First-principles data

substitutional Cl on the O site in amorphous In-Ga-O (In:Ga = 3:1), O site with Ga–O = 1.97 Å and In–O = 2.12, 2.19, 2.32 Å before defect formation, E_F = E_CBM, chemical potentials from ½Cl2 and ½O2 by HISS (remark: a learned potential made the glass; not checked against measurements; one site in one model) → E^f (q = +1) 2.26 eV
an N vacancy near the interface of h-BN on monolayer MoS2, 5.1 Å into the h-BN from interface 2, at a site bonded to 3 B, Fermi level at the VBM of monolayer MoS2, against N2 molecules by r2SCAN+rVV10 (remark: one site in one model; not converged with the cell's size; not checked against measurements) → defect formation energy E_f for q = +1 5.44 eV